Simulation summary

Q: What does HSE06 give for B on C's site next to Cl on C's site in 4H-SiC [P63mc] (4H polytype, charge +1, spin 1/2, on the hexagonal site of C and the quasi-cubic site of C, about Cs symmetry, nucleus: C with 4 Si at 1.83 to 1.91 Å, 1.83 Å from the atom with the most spin, mean of 2 alike)?
A: The smallest-magnitude principal value of the ¹³C hyperfine tensor is 28.4 MHz, the ¹³C hyperfine tensor eigenvalue with the second-largest absolute value is 28.8 MHz, the principal ¹³C hyperfine coupling constant of largest magnitude is 35.1 MHz and the part of the ¹³C hyperfine constant a$_{iso}$ due to core-electron spin polarization is -0.40 MHz.

Q: What does HSE06 give for the B$_{C}$–Be$_{C}$ complex in diamond (C) (charge 0, spin 1/2, about Cs symmetry, nucleus: C with 4 C at 1.50 to 1.55 Å, 1.5 Å from the atom with the most spin, mean of 2 alike) (remark: probably depends on the cell's size)?
A: The smallest-magnitude principal value of the ¹³C hyperfine tensor is -1.67 MHz, the ¹³C hyperfine tensor eigenvalue with the second-largest absolute value is -9.98 MHz, the principal ¹³C hyperfine coupling constant of largest magnitude is -10.7 MHz and the part of the ¹³C hyperfine constant a$_{iso}$ due to core-electron spin polarization is -1.77 MHz.

Q: What does HSE06 give for C on B's site next to Mg on B's site in BN [F-43m] (charge -1, spin 1/2, about C1 symmetry, nucleus: C with 3 N at 1.40 to 1.48 Å, part of the defect and with the most spin) (remark: this charge is never the stable one)?
A: The smallest-magnitude principal value of the ¹³C hyperfine tensor is 165 MHz, the ¹³C hyperfine tensor eigenvalue with the second-largest absolute value is 166 MHz, the principal ¹³C hyperfine coupling constant of largest magnitude is 382 MHz and the part of the ¹³C hyperfine constant a$_{iso}$ due to core-electron spin polarization is -87.1 MHz.